Zn4RbP3 (space group R-3m), S_P center (4-fold site), 1 in 12 | DFT-PBEsol | ΔE_sub -0.80 eV